Calculated properties

- Cl-doped (101̄2)[12̄10] symmetric tilt GB in hcp Ru, one solute atom per 0.69 nm²: r²SCAN (remark: not checked against measurements) free-surface segregation energy from a substitutional site in bulk Ru (negative if bound) (solute at its most stable site on either fracture surface) -6.54 eV